Computed values

the gas-phase reaction [FeCl2]2 → 2 FeCl2 was studied in PBE0-D3(BJ) (remark: a ground state's spin is unsure), where its dissociation enthalpy at 298 K equals 137.2 kJ/mol and its reaction entropy at 298 K and 1 bar equals 164 J/(mol K).